First-principles data

formula, symmetry, theory, result
ordered LiVSe0.5S1.5, P3m1, DFT (r2SCAN), NN V–S separation 2.41 angstrom; NN V–Se separation 2.52 angstrom; NN Li–S separation 2.54 angstrom
Np2AgLi3Se6, C2/m, DFT (r2SCAN), NN Li–Se separation 2.74 angstrom; NN Np–Se separation 2.82 angstrom; NN Ag–Se separation 2.92 angstrom
VRuSe4, P1, r2SCAN+rVV10, NN V–Se separation 2.35 angstrom; NN Ru–Se separation 2.43 angstrom
ordered Ba2As0.5P0.5, P4/mmm, r2SCAN+rVV10, NN Ba–P separation 3.32 angstrom; NN Ba–As separation 3.37 angstrom
Rb8I3Br4, C2/m, r2SCAN+rVV10, NN Rb–Br separation 3.45 angstrom; NN Rb–I separation 3.54 angstrom
MnPdF6, R-3, r2SCAN+U, NN Mn–F separation 1.82 angstrom; NN Pd–F separation 2.15 angstrom
NiNaK2F6, I4/mmm, r2SCAN+U, NN Ni–F separation 1.81 angstrom; NN Na–F separation 2.20 angstrom; NN K–F separation 2.85 angstrom
Rb6OCl3, R-3c, r2SCAN+rVV10, NN Rb–O separation 2.69 angstrom; NN Rb–Cl separation 3.34 angstrom
Zn2CaBa2, P4/mbm, DFT (r2SCAN), NN Ba–Zn separation 3.47 angstrom; NN Ca–Zn separation 3.55 angstrom
Y4C2P, Cmcm, DFT (r2SCAN), NN Y–C separation 2.42 angstrom; NN Y–P separation 2.79 angstrom
Au3Cs8I4, C2/m, r2SCAN+rVV10, NN Cs–Au separation 3.63 angstrom; NN Cs–I separation 3.73 angstrom
ReLa7Cl12, R-3, r2SCAN+rVV10, NN La–Re separation 2.81 angstrom; NN La–Cl separation 2.85 angstrom